Computed values

formula & functional & result \\
\hline
Pm-3m Ba3SnO(100) on P42/mnm GeO2(100) & r²SCAN+rVV10 & shortest distance across 2.54 Å; interface dipole -2.67 eV \\
α-Al(100) grown on tetragonal Ca$_{2}$ZnN$_{2}$(001) & r²SCAN+rVV10 & shortest distance across 1.86 Å; interface dipole 2.71 eV \\
P42/mnm RuO2(110) on P42/m PdS(101) & r²SCAN+rVV10 & shortest distance across 2.10 Å; interface dipole 0.0551 eV \\
cubic RbCl(100) grown on cubic Si(111) & r²SCAN+rVV10 & shortest distance across 2.22 Å \\
pyrite-type PdAs$_{2}$(100) grown on cubic CaSe(100) & r²SCAN+rVV10 & shortest distance across 3.01 Å; interface dipole 0.720 eV \\
B$_{27}$-TiB(001) grown on cubic BAs(100) & r²SCAN+rVV10 & shortest distance across 1.82 Å \\
fcc Pt(100) grown on cubic MgTe$_{2}$(100) & r²SCAN+rVV10 & shortest distance across 2.52 Å; interface dipole 0.635 eV \\
Pm-3n W(110) on P-4m2 CdZnTe2(112) [zincblende (110)] & r²SCAN+rVV10 & shortest distance across 2.65 Å; interface dipole 0.256 eV \\
rhombohedral TiNb$_{3}$O$_{6}$(11$\bar{2}$0) grown on cubic Si(111), fit 2 & r²SCAN+rVV10 & shortest distance across 1.69 Å \\
tetragonal V$_{3}$B$_{2}$(100) grown on tetragonal NdOBr(001) & r²SCAN+rVV10 & shortest distance across 2.69 Å; interface dipole 0.428 eV \\
tetragonal YSi$_{2}$(101) grown on orthorhombic Tl$_{2}$BeF$_{4}$(001) & r²SCAN+rVV10 & shortest distance across 2.22 Å; interface dipole -0.0103 eV \\
P63/mmc CuS(0001) on R-3m Bi2Se3(0001) & r²SCAN+rVV10 & shortest distance across 2.58 Å; interface dipole 0.0135 eV \\